| Crystal | Space group | System | Method | Theoretical band gap [eV] | measured |
|---|---|---|---|---|---|
| calcite LuBO₃ | R3̄c, no. 167 | biaxial ε∥ = -2%, (0001) plane | DFT (r2SCAN) | 5.50 | - |
| Sc₄O₃S₃ | P2/m, no. 10 | at 4 GPa | hybrid DFT (HSE06) | 0.85 | - |
| VFeP2S6 | C2 | -1% biaxial strain in the (001) plane | r²SCAN+rVV10 | 0.99 | - |
| NbW₃ | Pm3̄m, no. 221 | using the NbZn₃ cell parameters | DFT (PBE) | 0.00 | - |
| CHfSiO₆ | P1, no. 1 | biaxial ε∥ = +2%, (100) plane | HSE06@PBE | 6.68 | - |
| SrH₄O₃ | Pmc2₁, no. 26 | biaxial ε∥ = +1.6%, (100) plane | HSE06@PBE | 6.23 | - |
| PbO | Pmn2₁, no. 31 | biaxial ε∥ = +0.8%, (010) plane | rev-vdW-DF2 | 1.73 | unstrained PbO (phase not stated): band gap 2.8 eV |
| HfTiO4 | I-4m2 | -1.6% biaxial strain in the (001) plane | DFT (PBEsol) | 2.42 | HfTiO4 (orthorhombic, Pbcn): optical gap 3.42 eV (film, annealed, indirect allowed transition, XPS Hf:Ti 0.38:0.62, optical absorption) |